Computed values

lone Mo adatom on an Al-doped Mo(110) surface (1/4 of top-layer sites substituted) / r2SCAN+rVV10 (remark: the added element's arrangement is assumed) / minimum adatom–Mo distance at the TS of the lowest-barrier hop 2.25 Å / transition-state height above the clean surface's topmost atom, for the lowest-barrier hop 1.76 Å / Bader charge at the saddle point of the lowest-barrier hop -0.41 e / size of the adatom's Hirshfeld spin moment at the activated state of the easiest hop 1.82 Bohr magnetons